Calculated properties

At the HSEsol level, a neutral Na vacancy (site 1 of 2) in Na3BS3 (C2/c) (28-atom cell) shows a calculated widest gap near the Fermi level of 2.954 eV, a calculated gap between filled and empty levels of 0.000 eV, a net spin moment of the cell of 1 μB and a largest spin moment on one atom of 0.090 μB.

At the hybrid DFT (HSE06) level, neutral Zn_Hg (site 1 of 2) in CdHgTe₃Zn (P3m1) (supercell of 36 atoms) shows a mean outward shift of the defect site's first shell of neighbours of -0.134 Å and a largest shift of a host atom of 0.149 Å.

According to SOGGA, ordered Cd₀.₂₅Zn₀.₇₅O (Pm) has a calculated gap between filled and empty levels of 0.171 eV.

According to DFT (r2SCAN), Au6CuIn2 (P42/mnm) has a volume of 17.6 Å³/atom.

At the DFT (PBEsol) level, ordered MgTe₀.₅S₀.₅ (Cmmm) (remark: doubtful: the cell and its end members may not have kept one structure) shows an energy of mixing from MgTe and MgS in the P42/mnm structure of 20.73 meV/atom.

At the DFT (r2SCAN) level, a neutral Rb vacancy in RbHS (Cmcm) (24-atom cell) shows a net spin moment of the cell of 1 μB and a largest spin moment on one atom of 0.086 μB.

At the mTASK level, neutral Mgᵢ in Mg₃MnN₃ (P3̄) (supercell of 42 atoms) shows a net spin moment of the cell of 0.000 μB and a largest spin moment on one atom of 2.559 μB.

According to DFT (PBEsol), BaAg2SnS2Se2 (C2) has a lowest optical phonon at the zone centre (negative if imaginary) of 34.67 cm⁻¹.